DFT results

Task: estimate the r²SCAN result for triclinic TiCs2P4O13 (P-1).
Answer: modulus of rigidity (G) 18.4 GPa, Young's modulus 45.2 GPa, Poisson ratio 0.23, crystal density 3.36 g/cm³, inverse volume compressibility 24.9 GPa and elastic anisotropy index Aᵁ 2.1

Task: estimate the r2SCAN+rVV10 result for rhombohedral UBa3TlS6 (R-3c).
Answer: energy above the ground-state hull 0.0 meV per atom, energy of cohesion 5.03 eV per atom, crystal density 5.43 g/cm³ and ΔE_f with SOC -1.985 eV per atom

Task: estimate the r2SCAN+rVV10 result for triclinic C24H18Cl2N2PdS2 (P-1).
Answer: average QTAIM charge of N -1.33 e, average QTAIM charge of H 0.11 e, average QTAIM charge of Pd 0.47 e, average QTAIM charge of C 0.04 e, average QTAIM charge of S 0.22 e and average QTAIM charge of Cl -0.58 e

Task: estimate the r²SCAN result for tetragonal SnFe2MnN (P4/mmm).
Answer: 400–700 nm absorption cross section per volume of a sphere in water in the small-particle limit 15 μm²/μm³ and 700–1350 nm absorption cross section per volume of a sphere in water in the small-particle limit 4.9 μm²/μm³

Q: What does r²SCAN give for orthorhombic GaK5O4 (Pmmn)?
A: The r2SCAN band gap without spin-orbit coupling is 2.41 eV.

Task: estimate the r²SCAN result for tetragonal PdCoLaGe2 (I-4m2).
Answer: mean atomic volume 18.6 Å³ per atom

Q: What does r2SCAN+rVV10 give for rhombohedral RhAg6Br12 (R-3)?
A: The Ag-4d N(E_F) per eV per Ag atom is 0.41, the Rh-4d N(E_F) per eV per Rh atom is 0.41 and the Br-4p N(E_F) per eV per Br atom is 0.46.

Task: estimate the r²SCAN result for tetragonal Ga3MnLa (I-4m2).
Answer: Re(ε) at 633 nm 2.8 and imaginary part of the dielectric function at 633 nm 24

Task: estimate the r²SCAN result for tetragonal Zn9Au2Ca (I41/amd).
Answer: main component V_zz of the EFG tensor at Ca 0.00 ×10²¹ V/m²

Task: estimate the HSE result for monoclinic C29H20CoN2O3P (C2).
Answer: calculated bandgap 4.53 eV

Task: estimate the r2SCAN shifted to the HSE06 gap result for orthorhombic Ag8SiS6 (Pmn21).
Answer: calculated absorption onset energy minus bandgap 0.07 eV, direct absorption edge (α = 10 μm⁻¹) 2.88 eV, optical absorption coefficient for vertical transitions at a wavelength of 589 nm 5.8 per μm and maximum theoretical PV efficiency for a 0.5-micrometer-thick absorber (direct absorption only) 30.7 %

Task: estimate the r²SCAN result for Ni2GeP (Pnma).
Answer: Ni 3d electron count per atom (filled states) 8.8, occupied Ni 3d band center relative to the Fermi level -2.69 eV, Ge 4s electron count per atom (filled states) 1.6, occupied Ge 4s band center relative to the Fermi level -8.82 eV, Ge 4p electron count per atom (filled states) 2.8 and occupied Ge 4p band center relative to the Fermi level -3.76 eV

Task: estimate the r²SCAN result for orthorhombic IrVTaTi (Pmmm).
Answer: shortest Ta–V bond length 2.66 Å and shortest Ti–Ir bond length 2.66 Å

Task: estimate the r²SCAN result for hexagonal Pd2Ni6LaCaB2 (P6/mmm).
Answer: plasma energy 3.19 eV, rms electron group velocity at E_F 4.65 ×10⁵ m/s, product of electrical resistivity ρ and carrier mean free path λ 23.3 ×10⁻¹⁶ Ω m², plasma frequency along the direction where it is lowest 2.33 eV, max. plasma freq. 4.43 eV and ρλ along the most favorable axis 12.5 ×10⁻¹⁶ Ω m²

Task: estimate the r2SCAN+rVV10 result for monoclinic tungsten dioxydifluoride (Cc).
Answer: mean atomic volume 12.4 Å³ per atom

Q: What does r²SCAN give for hexagonal YbNa3Si2O7 (P63/m)?
A: The modulus of the Yb atomic spin moment with SO coupling is 0.87 μ_B.

Task: estimate the r²SCAN result for orthorhombic Pt3Ni2Ta3 (Immm).
Answer: color coordinate L* 81, a* -2, CIE b* 4 and CIE 1976 a,b chroma 5

Q: What does HSE give for orthorhombic ScBi2AgS5 (Cmc21)?
A: The calculated min. direct gap is 1.64 eV, the calculated band gap with SOC is 1.23 eV and the calculated smallest direct gap including spin–orbit coupling (SOC) is 1.23 eV.

Q: What does r²SCAN give for cubic CrV6Si (Pm-3)?
A: The interband imaginary permittivity ε″ at 3 eV is 21 and the interband imaginary permittivity ε″ at 5 eV is 11.

Task: estimate the r²SCAN result for tetragonal IrK2Br2Cl4 (I4/mmm).
Answer: average spin moment m_s per Ir site including the moments it induces 0.99 μ_B

Task: estimate the r2SCAN+U result for monoclinic TaMnBa2O6 (C2/c).
Answer: mean atomic volume 13.4 Å³ per atom

Task: estimate the r2SCAN+rVV10 result for C13H9IN2O2 (P-1).
Answer: C 2p electron count per atom (filled states) 2.8, carbon 2p band centre (filled states only, valence band top at zero) -4.77 eV, H 1s electron count per atom (filled states) 0.7, hydrogen 1s band centre (filled states only, valence band top at zero) -5.80 eV, O 2p electron count per atom (filled states) 4.4 and oxygen 2p band centre (filled states only, valence band top at zero) -3.84 eV

Q: What does r²SCAN give for tetragonal Ru2YbP2 (I4/mmm)?
A: The R at λ = 450 nm is 44 %, the R at λ = 550 nm is 44 %, the R at λ = 633 nm is 46 % and the R at λ = 650 nm is 44 %.

Task: estimate the r²SCAN result for Ba3Pd3Au2 (Cmcm).
Answer: mean atomic volume 28.5 Å³ per atom